First-principles data

Ni$_{3}$Pt electrode on ZrO$_{2}$ by r2SCAN (remark: a learned potential made the glass; this method failed a lab check: effective work function on HfO₂) → gate electrode EWF 4.556 eV